First-principles data

HSE06 on r²SCAN geometries gives a Ga atom (bonded to 4 O; 3.24 Å from the defect) at interstitial H (charge -1; as H on metal; nearest metals Zn at 1.6 Å, Zn at 1.7 Å, Zn at 2.8 Å, Ga at 3.0 Å and Zn at 3.1 Å) in a-Ga-Zn-O (cation ratio Ga:Zn = 2:1) (remark: such values missed their lab check; a learned potential made the glass; usually not the lowest form at this charge) a ⁷¹Ga NMR quadrupolar coupling parameter C_Q of 18.6 MHz.
LAK on r²SCAN geometries gives a Ga atom (with a share of the trapped electrons; neighbours O at 1.88, 1.88 and 1.97 Å; nearest metal Ga at 2.45 Å; 3.74 Å from the defect) at interstitial H (charge -1; as a hydroxyl; nearest metals Ga at 2.3 Å, Ga at 2.5 Å, Ga at 2.7 Å, Ga at 2.8 Å and Ga at 3.0 Å) in am-Ga2O3 (remark: such values missed their lab check; a learned potential made the glass; metals trap two of the electrons; includes a lasting rearrangement of the glass) a ⁷¹Ga NMR quadrupolar coupling parameter C_Q of 25.5 MHz and a quadrupolar asymmetry of 0.56.
DFT-r2SCAN gives a Ga atom (bonded to 4 O; 3.33 Å from the defect) at an O vacancy holding two H (charge 0; as two H on metals; the missing O was bonded to 3 Ga; nearest metals Ga at 2.0 Å, Ga at 2.1 Å, Ga at 2.5 Å, Ga at 3.4 Å and In at 3.5 Å) in amorphous In-Ga oxide (In:Ga = 1:5) (remark: such values missed their lab check; a learned potential made the glass) a ⁷¹Ga NMR quadrupolar coupling parameter C_Q of 15.0 MHz and a quadrupolar asymmetry of 0.76.
DFT-r2SCAN gives a Ga atom (bonded to 4 O; 3.86 Å from the defect) at an O vacancy holding one H (charge -1; as H on metal; the missing O was bonded to 1 Ga and 3 Zn; nearest metals Zn at 1.7 Å, Ga at 1.7 Å, Zn at 1.8 Å, Zn at 2.1 Å and Zn at 3.7 Å) in a-Ga-Zn-O (cation ratio Ga:Zn = 1:1) (remark: such values missed their lab check; a learned potential made the glass; it may ionize in a larger cell; metals trap two of the electrons) a ⁷¹Ga NMR quadrupolar coupling parameter C_Q of -18.6 MHz and a quadrupolar asymmetry of 0.88.
DFT-r2SCAN gives a Ga atom (bonded to 4 O; 3.31 Å from the defect) at an O vacancy (charge +2; the missing O was bonded to 3 Ga; nearest metals Ga at 1.6 Å, Ga at 2.3 Å, Ga at 3.0 Å, Ga at 3.2 Å and Ga at 3.3 Å) in a-In–Ga–Zn–O with cation ratio In:Ga:Zn = 1:4:1 (remark: such values missed their lab check; a learned potential made the glass; includes a lasting rearrangement of the glass) a ⁷¹Ga NMR quadrupolar coupling parameter C_Q of 24.2 MHz and a quadrupolar asymmetry of 0.25.
DFT-r2SCAN gives a Ga atom (bonded to 5 O; 3.91 Å from the defect) at an O vacancy holding one H (charge -1; as H on metal; the missing O was bonded to 1 In and 3 Ga; nearest metals Ga at 1.7 Å, Ga at 1.9 Å, Ga at 2.2 Å, In at 2.5 Å and Ga at 3.4 Å) in a-In-Ga-O (cation ratio In:Ga = 1:2) (remark: such values missed their lab check; a learned potential made the glass; it may ionize in a larger cell; metals trap two of the electrons, and in HSE06 such forms are almost never as stable as charge +1) a ⁷¹Ga NMR quadrupolar coupling parameter C_Q of 15.3 MHz and a quadrupolar asymmetry of 0.80.
HSE06 on r²SCAN geometries predicts that a Ga atom (bonded to 5 O at 1.86 to 2.05 Å) in a-In-Ga-O (cation ratio In:Ga = 2:1) (defect-free, melt-quenched sample 8) (remark: such values missed their lab check; a learned potential made the glass) has a ⁷¹Ga NMR quadrupolar coupling parameter C_Q of -9.2 MHz.
DFT-r2SCAN predicts that a Ga atom (neighbours O at 1.88, 1.92, 1.93, 1.94 and 1.97 Å; nearest metal Ga at 2.79 Å; 2.29 Å from the defect) at interstitial H (charge +1; as a hydroxyl; nearest metals Ga at 2.3 Å, Ga at 2.3 Å, Ga at 2.5 Å, Ga at 3.3 Å and Ga at 3.3 Å) in amorphous Ga-Zn oxide (Ga:Zn = 5:1) (remark: such values missed their lab check; a learned potential made the glass) has a ⁷¹Ga NMR quadrupolar coupling parameter C_Q of 24.7 MHz and a quadrupolar asymmetry of 0.48.
DFT-r2SCAN predicts that a Ga atom (bonded to 4 O at 1.80 to 1.90 Å) in a-In–Ga–Zn–O with cation ratio In:Ga:Zn = 2:3:1 (defect-free, melt-quenched sample 5) (remark: such values missed their lab check; a learned potential made the glass) has a ⁷¹Ga NMR quadrupolar coupling parameter C_Q of -15.2 MHz and a quadrupolar asymmetry of 0.24.